With DFT-HSE06, we obtain for a substitutional iron impurity at the silicon site (Fe_Si) in 3C-carborundum (lowest-energy structure taken separately for each charge) (remark: it may have changed its form; not checked against measurements) a Fermi level above EV at which the stable charge state changes between 0 and -1, for the lowest-energy defect orientation at -1% strain under uniaxial stress along [110] of 0.994 eV.